First-principles data

Calculations on Be3MgSeTe3 in Amm2 with DFT-r2SCAN yield a mean atomic volume of 24.0 Å3/atom.